DFT results

Within SevenNet-0 (machine-learned potential), BeFeNiSi [F-43m, No. 216] is found to have a shear modulus (Hill average) of 43.42 GPa, a Young's modulus (Hill average) of 121.2 GPa, an elastic constant C11 of 225.4 GPa, an elastic constant C12 of 178.9 GPa, an elastic constant C44 of 65.86 GPa and a highest zone-centre vibration of the computed cell of 400.4 cm⁻¹.
Mg3S2Se [R3, No. 146] was studied in DFT (PBEsol), where its density equals 2.527 g/cm³, its mean distance to the nearest neighbour equals 2.464 Å, its lattice constant a equals 7.081 Å, its lattice constant c equals 19.61 Å and its mean distance from Mg to its 4 nearest neighbours equals 2.488 Å.
TaNbP2 [Imm2] was studied in r2SCAN meta-GGA, where its computed band gap equals 0.00 eV.
A free-standing 2D crystal of InGaSeTe (bilayer, parallel stacking, Se above a hollow site) was studied in HSE06@PBE (remark: doubtful), where its ionization potential equals 5.11 eV.